DFT results

Mg4AgAu15 (P4/mmm)
functional: DFT-r2SCAN
states at the Fermi level per eV per atom of its element (Ag 4d): 0.030
states at the Fermi level per eV per atom of its element (Au 5d): 0.083